First-principles data

r²SCAN+SOC gives HfPt2S2Se4 [C2/m] (remark: doubtful: it includes the strain energy of another functional's geometry) a formation energy per atom of -0.84 eV atom⁻¹.